Computed values

At the rVV10 level, NbCr₄Al₃ (P4/mmm) shows a bulk modulus of 140 GPa.

At the vdW-DF2 level, MgLaYAl (P4̄3m) shows a bulk modulus of 43 GPa.